Computed values

| formula | space group | system | theory | result |
|---|---|---|---|---|
| tetragonal Ba2SrSi4 (barium strontium silicide) | #136 | (101) facet | DFT (r2SCAN) | γ_surf 0.63 J m-2 |
| hexagonal Ti2FeAl3 intermetallic | #194 | - | DFT (r2SCAN) | formation energy -0.37 eV/atom |